1. orthorhombic Cd2SnO4 (cadmium stannate) [Pbam, orthorhombic], (110) facet, 9.7 Å slab: HSE06 calculated band gap 1.4 eV